Simulation summary

BaMgB₂O₅ [C2, No. 5] by hybrid DFT (HSE06) → computed Eg^dir 6.435 eV
CuAuAl₂S₄ [I4̄, No. 82] by DFT (r2SCAN) → computed Eg^dir 1.696 eV
RaPbSe₂ [R3̄m, No. 166] by hybrid DFT (HSE06) → computed Eg^dir 2.200 eV
Au₂GeTe₃ [Cmc2₁, No. 36], on the lattice of Au2SiTe3 by HSE06+D3(BJ) → computed Eg^dir 0.974 eV